- silicon (space group Fd-3m), cleavage through a sheet of P on Si sites in the (111) plane, 1.95 P per nm² or 1 per 4 primitive cells of the plane, neutral cell, cut between atomic planes 2.36 Å apart, with P on the relaxed surface after cleaving: r2SCAN meta-GGA (remark: may depend on the slab's thickness; may be a surface state) ionization energy from the highest occupied level of the P-containing surface 5.00 eV